{"formula": "CsCuZrBr6", "sg": "P1", "case": "element: Cu, temperature: 600, vacancies: 0", "xc": "PET-MAD corrected by r2SCAN+rVV10, by classical dynamics", "remark": "an upper limit", "log₁₀ D*_Cu (600 K, perfect crystal, value or upper limit) [log₁₀ of cm²/s]": -5.78, "log σ_ion (or upper bound) for Cu in the ideal lattice from DFT-corrected MLIP MD at T = 600 K [S/cm]": -1.58}